{"compound": "BaNi2Cu2Au2ZnSn2", "space_group": "P-6m2", "method": "r²SCAN", "density [g/cm³]": 9.84, "energy above competing phases [meV/atom]": 268, "cohesive energy [eV/atom]": 3.51, "states at Fermi level [per eV per atom]": 0.45}
{"compound": "Ni9Sn", "space_group": "P4/mmm", "method": "r²SCAN", "bulk modulus [GPa]": 197}
{"compound": "Li2C2", "space_group": "Immm", "method": "r²SCAN", "computed band gap [eV]": 3.8}
{"compound": "erbium aluminum nitride Er2Al3N5", "space_group": "Pmn21", "method": "r²SCAN", "energy of formation [eV per atom]": -1.8}
{"compound": "Co-Ni-Zn-Ga compound Co2NiZnGa2", "space_group": "P-3m1", "method": "r²SCAN", "net moment [μB per atom]": 0.0}
{"compound": "CaCuSeF", "space_group": "P4/nmm", "method": "r²SCAN", "volume [Å³ per atom]": 16}
{"compound": "cesium zinc silicide Cs2ZnSi", "space_group": "Cmcm", "method": "r²SCAN", "density [g/cm³]": 3.92, "energy above competing phases [meV/atom]": 15, "cohesive energy [eV/atom]": 1.96}
{"compound": "barium ruthenium oxide Ba3Ru2O7", "space_group": "I4/mmm", "method": "r²SCAN", "remark": "the magnetic order is undecided", "net moment [μB per atom]": 0.3}
{"compound": "zircon-type NbBO4", "method": "HSE", "computed band gap [eV]": 4.2}
{"compound": "copper iron chromium oxide Cu2Fe3CrO8", "space_group": "P2221", "system": "(1 1 2) slab", "method": "r²SCAN", "remark": "may be polar", "surface energy [J/m²]": 1.4}
{"compound": "cobalt nickel boride Co3Ni4B3", "space_group": "P63mc", "method": "r²SCAN", "volume [Å³ per atom]": 9}
{"compound": "Dy-Pt-Au compound DyPtAu", "space_group": "I4mm", "method": "r²SCAN", "remark": "4f moments left out", "net moment [μB per atom]": 0.0}